Simulation summary

According to DFT-r2SCAN, Bi$_2$Co$_3$In$_2$Pd$_3$ [Pmm2] has a magnetic moment of 0.3 μB per atom.

At the DFT-PBE level, Ti2NbVO8 [Cmm2] (+2.4% uniaxial strain along [010]) shows a magnetic moment of 0.2 μB per atom.

According to DFT-r2SCAN, F$_9$FeNaZn$_3$ [P$\bar{6}$c2] has a magnetic moment of 0.3 μB per atom.

According to DFT (LDA), InTe$_3$V [P3m1] has a magnetic moment of 0.4 μB per atom.